[PBE] tin(II) iodide, 2D sheet: mean nearest-neighbour distance = 3.221 angstrom, thickness between the outermost atoms = 3.692 angstrom, lattice constant a = 4.573 angstrom, mean bond length between the Sn site and its 6 nearest neighbours = 3.221 angstrom
[PBE] sodium hafnium fluoride Na3HfF8 (Cmcm, No. 63), under biaxial strain of -4.5% in the (010) plane, other dimensions fixed: mean nearest-neighbour distance = 2.064 angstrom, minimum distance from Hf to its nearest neighbors = 1.987 angstrom, largest Hf–ligand distance in the first coordination shell = 2.012 angstrom
[r2SCAN] CsCdBr3 (Pm-3m), on the lattice of CsPbBr3: mean nearest-neighbour distance = 3.213 angstrom, mean bond length between the Cd site and its 6 nearest neighbours = 2.967 angstrom
[r2SCAN] MnF2 (P42/mnm), on the lattice of NiF2: mean nearest-neighbour distance = 1.965 angstrom, mean bond length between the Mn site and its 6 nearest neighbours = 2.002 angstrom
[PBE] Co-Ni-Al compound CoNiAl2 (P4/mmm, No. 123), under biaxial strain of -3.6% in the (110) plane, other dimensions fixed: mean nearest-neighbour distance = 2.432 angstrom, minimum distance from Co to its nearest neighbors = 2.432 angstrom, largest Co–ligand distance in the first coordination shell = 2.432 angstrom
[PBE] Hf-Mn-Sn compound HfMn6Sn6 (P6/mmm, No. 191), under biaxial strain of +1.5% in the (0001) plane, other dimensions fixed: mean nearest-neighbour distance = 2.761 angstrom, minimum distance from Mn to its nearest neighbors = 2.722 angstrom, largest Mn–ligand distance in the first coordination shell = 2.830 angstrom
[PBEsol] Zn3S2Se (P3m1), -4.5% biaxial strain in the (0001) plane, other dimensions held: mean nearest-neighbour distance = 2.272 angstrom, minimum distance from S to its nearest neighbors = 2.250 angstrom, largest S–ligand distance in the first coordination shell = 2.266 angstrom
[PBE] Sc-Mg compound ScMg (Pm-3m, No. 221), in the unit cell of CeMg: mean nearest-neighbour distance = 3.332 angstrom, mean bond length between the Sc site and its 8 nearest neighbours = 3.332 angstrom